r²SCAN+rVV10 run on KMgBr2Cl [P21/m] finished: V/N = 28 Å³ per atom
DFT (r2SCAN) run on BaSr3Ge2 [Pmc21] finished: average electronic contribution to the dielectric constant = 13.87
DFT (r2SCAN) run on Ca2YSbO6 [R-3], absolute temperature 300 K finished: upper cut-off frequency enclosing 50% of the integrated spectral thermal conductivity κ(ω) = 65 cm⁻¹, upper cut-off frequency enclosing 90% of the integrated spectral thermal conductivity κ(ω) = 245 cm⁻¹
r²SCAN+rVV10 and r²SCAN run on Bi2OSe2 [Cmc21] finished: dominant Raman mode frequency = 161 cm⁻¹, Raman peak area percent (strongest line) = 17, differential Raman cross section per unit volume of the strongest line = 6900 ×10⁻⁹ per cm per sr, Raman scattering efficiency dS/dΩ summed over all modes = 42000 ×10⁻⁹ per cm per sr, average electronic contribution to the dielectric constant = 12.23
HSE06 + SOC run on Sr2ScAlSe5 [Cmc21], electron transport finished: maximum power factor per unit relaxation time (PF/τ) at room temperature = 4.4 ×10¹⁰ W/(m K² s), maximum power factor per unit relaxation time (PF/τ) at 600 K = 11 ×10¹⁰ W/(m K² s), maximum power factor per unit relaxation time (PF/τ) at 900 K = 17 ×10¹⁰ W/(m K² s)
r²SCAN+rVV10 run on RbGd2CuSe4 [Cmcm], absolute temperature 600 K finished: a-axis lattice thermal conductivity of a single 100 nm grain = 1.3 W/mK, phonon thermal conductivity in the b direction inside one 100 nm grain = 0.67 W/mK, c-axis lattice thermal conductivity of a single 100 nm grain = 0.75 W/mK
DFT (r2SCAN) run on SrIrP [P213] finished: resistivity temperature coefficient α at room temperature = 0.38 % per K, specific electrical resistance at 77 K = 5.9 micro-ohm cm, ρ_wire (8 nm, 300 K, best of three axes) = 73 micro-ohm cm, current-weighted average electron MFP ⟨ℓ⟩ at room temperature = 9.6 nm, transport relaxation time τ_tr (Drude model, 300 K) = 18 fs, electronic thermal conductivity LσT at room temperature (Wiedemann–Franz) = 18 W/mK
r²SCAN + SOC run on magnesium ditantalate [Pbcn], electron transport finished: maximum power factor per unit relaxation time (PF/τ) at room temperature = 14 ×10¹⁰ W/(m K² s), maximum power factor per unit relaxation time (PF/τ) at 600 K = 19 ×10¹⁰ W/(m K² s), maximum power factor per unit relaxation time (PF/τ) at 900 K = 19 ×10¹⁰ W/(m K² s)
r²SCAN+U run on Sr2CoUO6 [P21/c], at 300 K finished: a-axis lattice thermal conductivity of a single 100 nm grain = 2.5 W/mK, phonon thermal conductivity in the b direction inside one 100 nm grain = 2.3 W/mK, c-axis lattice thermal conductivity of a single 100 nm grain = 2.5 W/mK
DFT (r2SCAN) run on BaTa2N4 [Cc] (remark: without LO-TO splitting) finished: maximum zone-center phonon frequency (no LO-TO splitting) = 970 cm⁻¹
DFT (r2SCAN) run on Sm3TaO7 [C2221] finished: static dielectric constant ε_0 = 23
r²SCAN+U+rVV10 run on CsFeI3 [C2/c] finished: axial strain ε_a (%) at a volume strain of 1% = 0.32, relative change in lattice constant b (%) for a volume expansion of 1% = 0.34, percent expansion of the c axis for 1% volume expansion = 0.34